H₂ interstitial in melt-quenched amorphous InGaZnO₄ (quench rate: 270 K/ps), relative to H₂ in the gas phase, Fermi level at the CBM, averaged over positions next to voids by DD-PBE0 (remark: a learned potential made the glass; not checked against measurements) -> ΔE_f of undissociated H₂ in the 0 charge state 0.15 eV
Ru self-adatom on hcp Ru(101̄2), unreconstructed surface, lowest-energy termination by PBEsol (remark: not checked against measurements) -> formation energy with respect to the bulk 0.41 eV
Ru(CH3NC(CH3)NCH2)(Me-amd)(CO)2 adsorbed on Ru/Si-terminated CsCl-type RuSi(110), Me-amd: N,N'-dimethylacetamidinate by rev-vdW-DF2 (remark: this method missed its lab check; some starts fell apart, so it may be short-lived) -> E_form (ref. Ru(s), CH₄(g), NH₃(g), H₂O(g), H₂(g)) 10.63 eV
SiHF adsorbed on the (111) facet of NiSi₂ with Si as the terminating layer by optB88-vdW//rev-vdW-DF2 (remark: the same calculation in rev-vdW-DF2 missed its lab check) -> formation energy (gas-phase references: HF, SiH₄, H₂) -1.44 eV
atomic Rh adsorbed on Rh(211) by r2SCAN+rVV10//rev-vdW-DF2 (remark: the same calculation in rev-vdW-DF2 missed its lab check; the slab's lower magnetic state isn't used) -> ΔE_form vs. Rh(s) 0.39 eV
oxygen vacancy (V_O) close to the interface between amorphous SiO₂ and amorphous InGaZnO₄, 1.2 Å into the amorphous InGaZnO₄ from interface 2, site bonded to 3 In, E_F at the VBM of amorphous InGaZnO₄, vs. O₂ molecules by HSE06 (remark: one site in one model; not checked against measurements) -> E_form(q = +1) 1.50 eV, E_form(q = 0) 3.28 eV
WO₂(CH₃)Cl* on W(110) by rev-vdW-DF2 (remark: this method missed its lab check; some starts fell apart, so it may be short-lived) -> E_form (ref. W(s), CH₄(g), HCl(g), H₂O(g), H₂(g)) -3.34 eV
CH₃N(CH)CH₃* on Co(0001) by RPBE//rev-vdW-DF2 (remark: the same calculation in rev-vdW-DF2 missed its lab check) -> formation energy (gas-phase references: CH₄, NH₃, H₂) 4.27 eV